Relaxed structures from a DFT study of the gas-phase ligand exchange WOF4 + Al(CH3)2Cl → WOClF3 + Al(CH3)2F

They can include metastable forms and fragments. Learned potentials proposed many of the starting structures.

The products' complex (1 Al, 2 C, 1 Cl, 4 F, 6 H, 1 O and 1 W atoms, singlet), relaxed in ωB97X-D3(BJ):
16
pbc="F F F"
W -1.757 1.565 -0.098
F -0.532 0.293 1.219
F -0.393 0.522 -1.188
F -2.702 -0.02 -0.211
F -0.314 2.686 0.184
O -2.464 2.375 -1.371
Al 0.583 -0.523 0.062
C 2.362 0.235 0.17
H 2.331 1.33 0.285
H 2.953 0.011 -0.734
H 2.924 -0.173 1.028
C 0.061 -2.368 -0.209
H -1.034 -2.473 -0.285
H 0.397 -3.009 0.624
H 0.502 -2.785 -1.13
Cl -2.918 2.334 1.654

The products' complex (1 Al, 2 C, 1 Cl, 4 F, 6 H, 1 O and 1 W atoms, singlet), relaxed in ωB97X-V:
16
pbc="F F F"
W -1.762 1.57 -0.095
F -0.54 0.297 1.205
F -0.398 0.527 -1.185
F -2.707 -0.012 -0.211
F -0.319 2.689 0.187
O -2.464 2.378 -1.372
Al 0.588 -0.528 0.057
C 2.367 0.235 0.17
H 2.336 1.332 0.286
H 2.962 0.012 -0.733
H 2.929 -0.172 1.03
C 0.063 -2.375 -0.209
H -1.032 -2.482 -0.286
H 0.399 -3.015 0.626
H 0.504 -2.796 -1.13
Cl -2.925 2.34 1.661

An intermediate (1 Al, 2 C, 1 Cl, 4 F, 6 H, 1 O and 1 W atoms, singlet), relaxed in ωB97X-D3(BJ):
16
pbc="F F F"
W -1.531 0.1 -1.919
F -0.744 1.769 -2.054
F -1.795 -1.656 -1.4
F -0.844 -0.421 -3.54
F 0.451 -0.356 -1.12
O -3.101 0.508 -2.307
Al 0.548 -0.046 0.636
C 0.518 -1.712 1.621
H -0.209 -2.42 1.19
H 1.505 -2.205 1.614
H 0.243 -1.553 2.677
C 1.523 1.589 0.984
H 1.253 2.378 0.263
H 2.613 1.434 0.914
H 1.315 1.976 1.996
Cl -1.744 0.616 0.445

The reactants' complex (1 Al, 2 C, 1 Cl, 4 F, 6 H, 1 O and 1 W atoms, singlet), relaxed in ωB97X-D3(BJ):
16
pbc="F F F"
W -0.152 1.425 -1.797
F 1.124 2.692 -2.291
F -1.41 1.697 -3.094
F 0.739 0.271 -2.931
F -0.919 2.777 -0.798
O -0.858 0.136 -0.83
Al 0.048 -0.556 0.691
C -0.802 0.095 2.303
H -1.116 1.146 2.197
H -0.119 0.04 3.168
H -1.697 -0.497 2.559
C 0.777 -2.301 0.274
H 1.179 -2.335 -0.751
H 0.012 -3.091 0.36
H 1.598 -2.567 0.961
Cl 1.595 1.069 -0.021

The reactants' complex (1 Al, 2 C, 1 Cl, 4 F, 6 H, 1 O and 1 W atoms, singlet), relaxed in ωB97X-V:
16
pbc="F F F"
W -0.149 1.42 -1.79
F 1.119 2.688 -2.295
F -1.405 1.694 -3.086
F 0.741 0.266 -2.922
F -0.915 2.772 -0.793
O -0.866 0.131 -0.83
Al 0.039 -0.55 0.678
C -0.802 0.098 2.301
H -1.119 1.151 2.206
H -0.115 0.036 3.163
H -1.697 -0.496 2.559
C 0.777 -2.297 0.27
H 1.186 -2.341 -0.754
H 0.013 -3.089 0.357
H 1.595 -2.561 0.964
Cl 1.598 1.079 -0.027

The reactants' complex (1 Al, 2 C, 1 Cl, 4 F, 6 H, 1 O and 1 W atoms, singlet), relaxed in ωB97X-D3(BJ):
16
pbc="F F F"
W -0.644 -1.887 -0.282
F 1.025 -2.561 0.13
F -1.972 -0.659 -0.684
F -0.572 -2.496 -2.01
F -0.423 -0.798 1.392
O -1.586 -3.045 0.463
Al 0.591 0.644 0.796
C -0.472 2.242 1.01
H 0.044 3.127 0.602
H -0.672 2.447 2.075
H -1.443 2.153 0.496
C 0.771 0.029 -1.143
H 1.492 0.873 -1.163
H 0.01 0.318 -1.885
H 1.395 -0.784 -1.545
Cl 2.457 0.398 1.746

The reactants' complex (1 Al, 2 C, 1 Cl, 4 F, 6 H, 1 O and 1 W atoms, singlet), relaxed in ωB97X-V:
16
pbc="F F F"
W -0.623 -1.936 -0.287
F 1.067 -2.533 0.148
F -1.962 -0.756 -0.77
F -0.517 -2.611 -1.988
F -0.46 -0.79 1.356
O -1.54 -3.093 0.488
Al 0.58 0.665 0.806
C -0.466 2.278 1.015
H 0.049 3.153 0.581
H -0.642 2.505 2.081
H -1.45 2.194 0.523
C 0.739 0.064 -1.144
H 1.645 0.71 -1.141
H 0.014 0.569 -1.803
H 1.152 -0.809 -1.682
Cl 2.414 0.39 1.817
